Computed values

Formula	Space group	Case	Method	Remark	Result
CsAcSe2	P63/mmc	+1.6% biaxial strain in the (11-20) plane	DFT-PBEsol	without LO-TO splitting	top optical phonon 163 cm-1
Mn2SrBa2O8	R-3m	+1.5% biaxial strain parallel to (0001)	r2SCAN+rVV10	-	net moment 0.31 μB/atom